Calculated properties

Σ61 (650)[001] symmetric tilt grain boundary in fcc Rh
functional: DFT-r2SCAN
remark: not checked against measurements
bulk W_sep on the GB planes: 5.36 J m⁻²